{"formula": "Na6FeS4", "sg": "P6_3mc", "case": "Cu_{Fe} center, sublattice concentration 1/4", "xc": "r2SCAN", "remark": "doubtful: the run may have ended in a false, metastable or unconverged electronic or spin state", "density of states within about 0.4 eV of the Fermi energy [states/eV per atom]": 0.216, "degree of spin polarisation around E_F [%]": -89.15}
{"formula": "Cs3RbK2Sb2", "sg": "P3m1", "xc": "HSE06", "calculated band gap E_g [eV]": 0.83}
{"formula": "In2Ga4PSb5", "sg": "P3m1", "xc": "r2SCAN", "enthalpy of formation [eV/atom]": -0.18}
{"formula": "Pt2AuAg8", "sg": "C2/m", "case": "(001) facet, 6.1 Å thin film", "xc": "r2SCAN", "density of states within about 0.2 eV of the Fermi energy [states/eV per atom]": 0.300}
{"formula": "TaRu3", "sg": "Pm-3m", "xc": "PBEsol", "V/N [A^3/atom]": 14.3}
{"formula": "NaCrSe2", "sg": "R3m", "case": "(11-20) surface, 7.4 Å film", "xc": "rMS-RPBEl", "total magnetic moment per atom [Bohr magnetons per atom]": 0.75}
{"formula": "V3Mn4Si", "sg": "R-3m", "case": "W_{V} center (8-fold site), sublattice concentration 1/12", "xc": "SOGGA", "density of states within about 0.4 eV of the Fermi energy [states/eV per atom]": 0.628, "degree of spin polarisation around E_F [%]": -21.68, "total magnetic moment per cell [Bohr magnetons]": 2.876, "highest spin magnetic moment among all atomic sites [Bohr magnetons]": 0.443}
{"formula": "W2Fe3Si", "sg": "P6_3/mmc", "xc": "PBEsol", "density of states within about 0.4 eV of the Fermi energy [states/eV per atom]": 1.091, "degree of spin polarisation around E_F [%]": -29.66, "highest spin magnetic moment among all atomic sites [Bohr magnetons]": 1.339}
{"formula": "VSb2Se4", "sg": "P-1", "case": "Mo substituting for V (site 1 of 2), 1 in 4", "xc": "HSE06", "remark": "doubtful: it includes the strain energy of another functional's geometry", "substitutional energy [eV]": 3.09}
{"formula": "Sr2Au3Ga", "sg": "Pmm2", "case": "neutral v_{Au} center (next to 1 Au and 2 Ga), 24-atom host supercell", "xc": "HSE12", "density of states within about 0.4 eV of the Fermi energy [states/eV per atom]": 0.415}
{"formula": "WMoSe3Te", "sg": "Pmm2", "case": "neutral W_{Mo} center (site 1 of 2), 24-atom host supercell", "xc": "DD-RSH-CAM", "calculated maximum bandgap in the neighbourhood of the Fermi energy [eV]": 1.031, "calculated electronic gap between occupied and empty levels [eV]": 1.031}
{"formula": "In8GaSn6", "sg": "R-3", "xc": "PBEsol", "cell length a [angstrom]": 8.395, "lattice parameter c [angstrom]": 19.14}